Simulation summary

With MACE-MPA-0 (machine-learned potential), we obtain for Na2SrPbCl6 [R3] a VRH shear modulus G of 8.64 GPa, an E_Hill of 22.65 GPa, a C11 of 30.98 GPa, a C12 of 15.28 GPa, a C13 of 14.49 GPa and a C33 of 29.57 GPa. Calculations on Cd4Zn2SeS3Te2 [C2] (-4.5% biaxial strain in the (001) plane) with r²SCAN yield a lowest Γ-point phonon frequency excluding acoustic modes (imaginary reported as negative) of 30.51 cm^-1. Calculations on MgHgZn2Te4 [P-4m2] with GGA-PBEsol yield a heat of formation of -0.43 eV atom⁻¹. Calculations on Y6Al2C [Fm-3m] with MS-B86bl yield an atomic volume of 25.7 Å3/atom. With r²SCAN, we obtain for NaAlSnPbO6 [R3] an electron effective mass m* of 0.28 m_0. Calculations on Ba4PtP [P2/m] with r²SCAN yield an atomic volume of 48.8 Å3/atom. With LDA, we obtain for Rh2CuSn [P4/mmm] a calculated E_g of 0.00 eV. Calculations on CN [Pnnm] (-0.5% biaxial strain in the (010) plane) with GGA-PBEsol yield a lowest Γ-point phonon frequency excluding acoustic modes (imaginary reported as negative) of 298.7 cm^-1, a κ_l,avg (300 K) of 497.9 W/(m K) and a mean phonon thermal conductivity κ_ph at 300 K, excluding phonon-isotope scattering of 508.2 W/(m K).